## monoclinic InSbS (space group C2/m, no. 12), freestanding sheet, 2L
r2SCAN+D3(BJ) results
mean nearest-neighbour distance: 2.623 Å
height difference Δz between the highest and lowest atoms: 8.783 Å
average layer spacing d_avg: 5.647 Å

## orthorhombic PtCaGe (space group Imm2, no. 44), (100) surface, film thickness 6.5 Å
r²SCAN results
mean nearest-neighbour distance: 2.669 Å
separation of the film's two opposite outermost atomic planes: 4.458 Å
shortest nearest-neighbor distance: 2.448 Å